Computed values

GaN, vacancy-mediated Y diffusion on the Ga sublattice, path: the lowest for long-range travel within one plane, charge -3
functional: r²SCAN
remark: a rival form or path lies close; not checked against measurements
volume of migration, defined as +∂E_m/∂p: 4.0 Å³
strain derivative of the migration barrier for biaxial strain in the (001) plane (tensile positive): -147 meV/%
(∂E_m/∂ε)_min over orientations, uniaxial stress along [100], tension positive: -58 meV/%
maximum strain derivative of the migration barrier over orientations, uniaxial stress along [100] (tensile strain positive): -37 meV/%

N_O in amorphous Ga-Zn oxide (Ga:Zn = 1:5), at an O site with original Zn–O bond lengths of 1.85, 1.94, 2.02 and 2.44 Å
functional: r²SCAN
remark: a learned potential made the glass; not checked against measurements, and a related check on crystals missed; a single hole may be bound too weakly; one site in one model; includes a lasting rearrangement of the glass
U_eff: 0.26 eV

an O vacancy in amorphous InGaZnO4, mean over 6 sites with 3 In + 1 Ga around the O site, Fermi level at the conduction band minimum, against ½O2
functional: HSE
remark: a learned potential made the glass; not checked against measurements; some of its traps are shallow in r2SCAN, and may ionise in a larger cell
E_form, charge state 0: 3.47 eV

monoclinic β-Ga2O3 (C2/m) with 4.17% of the Ga atoms replaced by Nb (1.6×10²¹ cm⁻³), periodic array of neutral dopants, site beside 6 O, at the undoped r2SCAN lattice, a competing form, moved to the site beside 4 O, site symmetry m
functional: r²SCAN
remark: not checked against measurements
energy relative to the preferred form with site symmetry m: 0.74 eV
mean radius R_1 of the first coordination shell of Nb: 1.941 Å
minimum nearest-neighbor bond length d_min of Nb: 1.873 Å
max. Nb NN distance: 1.985 Å
Nb displacement from the substitutional site: 0.41 Å
net magnetic moment per dopant: 1.08 μB